Computed values

r²SCAN with semicore states predicts that an O atom (bonded to 2 In and 2 Zn at 2.00 to 2.35 Å) in underdense amorphous InGaZnO4 of density 5.53 g/cm³ (defect-free, quenched sample 1) (remark: such values missed their lab check; a learned potential made the glass; the sign means little, as η is near 1) has an electric quadrupole coupling constant C_Q of the O-17 nucleus of -2.06 MHz.
HSE06 on r²SCAN geometries predicts that an O atom (bonded to 2 In and 2 Ga; 2.80 Å from the defect) at an O vacancy holding one H (charge +1; as H on metal; the missing O was bonded to 1 In and 2 Ga; nearest metals Ga at 2.1 Å, Ga at 2.5 Å, In at 3.1 Å, Ga at 3.2 Å and Ga at 3.6 Å) in indium gallium oxide (amorphous, 2 In per 1 Ga) (remark: such values missed their lab check; a learned potential made the glass) has an electric quadrupole coupling constant C_Q of the O-17 nucleus of -1.63 MHz.
HSE06 on r²SCAN geometries predicts that an O atom (bonded to 2 Ga and 1 Zn at 1.85 to 2.00 Å) in amorphous indium gallium zinc oxide with an atomic ratio of In:Ga:Zn = 2:2:1 (defect-free, quenched sample 1) (remark: such values missed their lab check; a learned potential made the glass) has an electric quadrupole coupling constant C_Q of the O-17 nucleus of 5.36 MHz.
LAK on r²SCAN geometries gives an O atom (bonded to 2 In and 2 Ga; 2.63 Å from the defect) at interstitial H (charge -1; as a hydroxyl; nearest metals In at 2.6 Å, In at 2.6 Å, In at 2.7 Å, Ga at 2.8 Å and Ga at 2.9 Å) in indium gallium oxide (amorphous, 3 In per 1 Ga) (remark: such values missed their lab check; a learned potential made the glass; it may ionize in a larger cell; metals trap two of the electrons, and in HSE06 such forms are almost never as stable as charge +1) an electric quadrupole coupling constant C_Q of the O-17 nucleus of -2.66 MHz.
HSE06 on r²SCAN geometries predicts that an O atom (bonded to 1 In and 3 Ga; 2.64 Å from the defect) at interstitial H (charge -1; as H on metal; nearest metals Ga at 1.7 Å, Ga at 2.2 Å, In at 2.3 Å, In at 2.9 Å and Ga at 3.1 Å) in indium gallium oxide (amorphous, 1 In per 1 Ga) (remark: such values missed their lab check; a learned potential made the glass; usually not the lowest form at this charge; includes a lasting rearrangement of the glass) has an electric quadrupole coupling constant C_Q of the O-17 nucleus of 2.83 MHz.
LAK on r²SCAN geometries gives an O atom (bonded to 3 Ga; to 2 Ga without the defect; 2.62 Å from the defect) at an O vacancy holding one H (charge +1; as H on metal; the missing O was bonded to 3 Ga; nearest metals Ga at 1.8 Å, Ga at 2.0 Å, Ga at 2.0 Å, Zn at 3.2 Å and Ga at 3.4 Å) in gallium zinc oxide (amorphous, 5 Ga per 1 Zn) (remark: such values missed their lab check; a learned potential made the glass; includes a lasting rearrangement of the glass) an electric quadrupole coupling constant C_Q of the O-17 nucleus of 4.86 MHz.
r2SCAN predicts that an O atom (bonded to 2 In and 2 Zn; 3.43 Å from the defect) at interstitial H (charge -1; as a hydroxyl; nearest metals Ga at 2.4 Å, In at 2.6 Å, In at 2.7 Å, Zn at 3.3 Å and In at 3.6 Å) in amorphous In-Ga-Zn oxide (In:Ga:Zn = 3:1:2) (remark: such values missed their lab check; a learned potential made the glass; it may ionize in a larger cell; metals trap two of the electrons, and in HSE06 such forms are almost never as stable as charge +1) has an electric quadrupole coupling constant C_Q of the O-17 nucleus of 2.00 MHz and a quadrupolar asymmetry parameter ηQ of 0.61.
r2SCAN predicts that an O atom (neighbours Ga at 1.85 Å (which has 4 O), Ga at 1.86 Å (4 O), Ga at 1.88 Å (5 O); 2.97 Å from the defect) at an O vacancy holding one H (charge +1; as H on metal; the missing O was bonded to 3 Ga; nearest metals Ga at 1.9 Å, Ga at 2.3 Å, Ga at 2.3 Å, Zn at 2.5 Å and Ga at 3.4 Å) in amorphous indium gallium zinc oxide with an atomic ratio of In:Ga:Zn = 1:2:1 (remark: such values missed their lab check; a learned potential made the glass) has an electric quadrupole coupling constant C_Q of the O-17 nucleus of 5.59 MHz and a quadrupolar asymmetry parameter ηQ of 0.42.
r2SCAN predicts that an O atom (bonded to 2 In, 1 Ga and 1 Zn; 2.79 Å from the defect) at an O vacancy holding two H (charge 0; as two H on metals; the missing O was bonded to 2 In and 2 Zn; nearest metals Zn at 1.9 Å, In at 2.2 Å, Zn at 2.5 Å, In at 2.5 Å and Zn at 3.0 Å) in amorphous indium gallium zinc oxide with an atomic ratio of In:Ga:Zn = 3:1:1 (remark: such values missed their lab check; a learned potential made the glass) has an electric quadrupole coupling constant C_Q of the O-17 nucleus of 1.66 MHz and a quadrupolar asymmetry parameter ηQ of 0.82.
HSE06 on r²SCAN geometries predicts that an O atom (bonded to 2 Ga and 1 Zn at 1.83 to 2.03 Å) (the higher in coupling of 2 such) in amorphous In-Ga-Zn oxide (In:Ga:Zn = 1:3:2) (defect-free, quenched sample 1) (remark: such values missed their lab check; a learned potential made the glass) has an electric quadrupole coupling constant C_Q of the O-17 nucleus of 5.46 MHz.
r2SCAN predicts that an O atom (bonded to 1 In, 1 Ga and 2 Zn; 3.32 Å from the defect) at interstitial H (charge -1; as a hydroxyl; nearest metals Ga at 2.5 Å, Zn at 2.7 Å, In at 2.8 Å, Ga at 3.4 Å and Zn at 3.6 Å) in amorphous indium gallium zinc oxide with an atomic ratio of In:Ga:Zn = 1:1:4 (remark: such values missed their lab check; a learned potential made the glass; metals trap two of the electrons, and in HSE06 such forms are almost never as stable as charge +1; includes a lasting rearrangement of the glass) has an electric quadrupole coupling constant C_Q of the O-17 nucleus of -2.18 MHz and a quadrupolar asymmetry parameter ηQ of 0.44.
LAK on r²SCAN geometries predicts that an O atom (bonded to 2 In and 2 Zn; 3.36 Å from the defect) at interstitial H (charge +1; as a hydroxyl; nearest metals Zn at 2.5 Å, Zn at 2.7 Å, Zn at 2.8 Å, In at 2.9 Å and Ga at 3.6 Å) in amorphous indium gallium zinc oxide with an atomic ratio of In:Ga:Zn = 4:2:3 (remark: such values missed their lab check; a learned potential made the glass) has an electric quadrupole coupling constant C_Q of the O-17 nucleus of 3.57 MHz.
LAK on r²SCAN geometries gives an O atom (bonded to 3 In; 3.69 Å from the defect) at an O vacancy holding one H (charge -1; as H on metal; the missing O was bonded to 3 In and 1 Ga; nearest metals In at 1.6 Å, In at 1.7 Å, In at 2.5 Å, In at 3.3 Å and In at 3.4 Å) in amorphous indium gallium zinc oxide with an atomic ratio of In:Ga:Zn = 4:1:1 (remark: such values missed their lab check; a learned potential made the glass; it may ionize in a larger cell; metals trap two of the electrons, and in HSE06 such forms are almost never as stable as charge +1) an electric quadrupole coupling constant C_Q of the O-17 nucleus of 5.31 MHz.
LAK on r²SCAN geometries predicts that an O atom (bonded to 2 In and 2 Zn; 3.13 Å from the defect) at interstitial H (charge +1; as a hydroxyl; nearest metals Zn at 2.5 Å, Zn at 2.5 Å, Zn at 2.5 Å, Zn at 2.6 Å and Zn at 2.7 Å) in indium zinc oxide (amorphous, 1 In per 3 Zn) (remark: such values missed their lab check; a learned potential made the glass) has an electric quadrupole coupling constant C_Q of the O-17 nucleus of -1.78 MHz.
LAK on r²SCAN geometries predicts that an O atom (bonded to 2 In and 1 Zn; 3.60 Å from the defect) at an O vacancy holding one H (charge +1; as H on metal; the missing O was bonded to 2 In and 2 Zn; nearest metals In at 2.1 Å, In at 2.3 Å, Zn at 2.5 Å, Zn at 3.1 Å and In at 3.7 Å) in amorphous In-Ga-Zn oxide (In:Ga:Zn = 2:1:2) (remark: such values missed their lab check; a learned potential made the glass; the sign means little, as η is near 1) has an electric quadrupole coupling constant C_Q of the O-17 nucleus of 3.72 MHz.
LAK on r²SCAN geometries predicts that an O atom (bonded to 2 In and 2 Zn; to 1 In and 2 Zn without the defect; 3.14 Å from the defect) at an O vacancy (charge +2; the missing O was bonded to 2 In and 1 Ga; nearest metals In at 2.2 Å, Ga at 2.5 Å, Zn at 3.2 Å, Zn at 3.3 Å and In at 3.3 Å) in amorphous indium gallium zinc oxide with an atomic ratio of In:Ga:Zn = 5:1:6 (remark: such values missed their lab check; a learned potential made the glass; includes a lasting rearrangement of the glass; the sign means little, as η is near 1) has an electric quadrupole coupling constant C_Q of the O-17 nucleus of -2.71 MHz.